r2SCAN meta-GGA gives SrHg₂Cd₉ (I4₁/amd) a density ρ of 8.93 g/cm^3, a decomposition energy ΔE_d (compound minus competing phases) of 14 meV/atom, an energy of cohesion of 1.19 eV/atom and a N(E_F) of 0.23 per eV per atom.

r²SCAN+rVV10 predicts that Sc₃CuO (Pm-3m) has a net magnetic moment μ of 0.00 Bohr magnetons per atom.

r2SCAN meta-GGA predicts that CaGa₂As₂ (R-3m) has a shear modulus G of 44 GPa and a Young's modulus of elasticity of 107 GPa.

r2SCAN meta-GGA gives CaNiIr (Imma) (remark: the magnetic order is undecided) a maximum magnetic moment on an individual atom of 0.15 Bohr magnetons, a μ_0M_s of 0.05 T, a magnitude of the spin polarization at the Fermi level of 7 % and an energy advantage of parallel spin alignment over the best alternative arrangement of 1 meV per magnetic atom.